Pt3Cu2 (P4/m), neutral Pt vacancy (next to 6 Cu and 6 Pt), 30-atom cell by DFT (r2SCAN) => density of states within about 0.4 eV of the Fermi level 0.843 states/eV per atom
strontium nickel copper silicide (Sr2NiCu3Si2) (P3m1), B_{i}^0 center, periodic cell with 32 atoms by BEEF-vdW => density of states within about 0.4 eV of the Fermi level 0.392 states/eV per atom
TiPt8 (I4/mmm), Ge substituting for Pt (next to 11 Pt and 1 Ti), 6.25% Ge by hybrid DFT (HSE06) => density of states within about 0.4 eV of the Fermi level 0.527 states/eV per atom
HfZrSe2Te2 (P-3m1), Te_{Se}^0 center (next to 3 Hf), periodic cell with 48 atoms by rVV10 => density of states within about 0.4 eV of the Fermi level 0.244 states/eV per atom
TiAl7 intermetallic (P2/m), Zr_{Ti} center, sublattice concentration 1/4 by HISS => density of states within about 0.4 eV of the Fermi level 0.343 states/eV per atom
Ag6InSn (P-6m2), Sb substituting for Sn, 1 in 6 by r²SCAN+SOC => density of states within about 0.4 eV of the Fermi level 0.279 states/eV per atom
Ni2AuIn (P4/mmm), Ag substituting for Au, 1 in 8 by DFT-PBEsol (remark: doubtful: the average over energy may be far from the value at the Fermi level itself, and can even change the other way) => density of states within about 0.4 eV of the Fermi level 0.572 states/eV per atom
YZnIn6 intermetallic (P4/mmm), Zn_{Y}^0 center, periodic cell with 32 atoms by OFR2 => density of states within about 0.4 eV of the Fermi level 0.479 states/eV per atom
ZrNbSi2As2 (P4mm), Si_{i}^0 center, periodic cell with 24 atoms by DFT (LDA) => density of states within about 0.4 eV of the Fermi level 0.331 states/eV per atom
CuNi5In2 (Amm2) by DFT (r2SCAN) => density of states within about 0.4 eV of the Fermi level 0.911 states/eV per atom, energy of mixing from Cu3In and Ni3In in the P63/mmc structure -10.50 meV/atom
Ba2Au4ZnGe3 (P-4m2), Sb substituting for Ge (4-fold site), 6.67% Sb by DFT (r2SCAN) => density of states within about 0.4 eV of the Fermi level 0.423 states/eV per atom
BaLaZn4 (P6/mmm), Ca substituting for Ba, 25% Ca by DFT (LDA) => density of states within about 0.4 eV of the Fermi level 0.758 states/eV per atom
Y6GeTe3Se2 (C2/m) by DFT-PBEsol => density of states within about 0.4 eV of the Fermi level 0.399 states/eV per atom
niobium zinc aluminum carbide (Nb4ZnAlC2) (P-6m2), P_{C} center, sublattice concentration 1/8 by DFT (r2SCAN) => density of states within about 0.4 eV of the Fermi level 0.468 states/eV per atom
titanium niobium tantalum carbide (Ti2Nb3Ta2C7) (Cm), V_{C}^0 center (site 3 of 7), periodic cell with 42 atoms by DFT (r2SCAN) => density of states within about 0.4 eV of the Fermi level 0.316 states/eV per atom
TiPtAl5 intermetallic (P4/mmm) by DFT (LDA) => density of states within about 0.4 eV of the Fermi level 0.513 states/eV per atom
α-Pt2Si, Mg_{Si} center, sublattice concentration 1/8 by optB86b-vdW (remark: doubtful) => density of states within about 0.4 eV of the Fermi level 0.322 states/eV per atom
Ba7BiSb2O2 (I4/mmm), V_{Ba}^0 center (site 2 of 3), periodic cell with 24 atoms by hybrid DFT (HSE06) => density of states within about 0.4 eV of the Fermi level 0.008 states/eV per atom
iron nitride (FeN2) (Pnnm) by DFT-PBEsol => density of states within about 0.4 eV of the Fermi level 0.880 states/eV per atom, spin polarisation near the Fermi level -9.17 %, shear modulus (Hill average) 217.8 GPa, Young's modulus (Hill average) 533.0 GPa, largest spin moment on one atom 0.068 μB, Poisson's ratio (Hill average) 0.224
Ir7Pt intermetallic (Fm-3m), V_{Ir}^0 center (next to 12 Ir), periodic cell with 32 atoms by hybrid DFT (HSE06) => density of states within about 0.4 eV of the Fermi level 0.836 states/eV per atom
TiPtSi (P63mc), Zn substituting for Pt, 1 in 12 by DFT-PBEsol => density of states within about 0.4 eV of the Fermi level 0.467 states/eV per atom
TaAu4 (I4/mmm) by hybrid DFT (HSE06) => density of states within about 0.4 eV of the Fermi level 0.360 states/eV per atom
Ti2PtPd (Cmmm) by hybrid DFT (HSE06) => density of states within about 0.4 eV of the Fermi level 0.842 states/eV per atom
AgInSe2 (R-3m), Sc substituting for Ag, 25% Sc by DFT (LDA) => density of states within about 0.4 eV of the Fermi level 0.277 states/eV per atom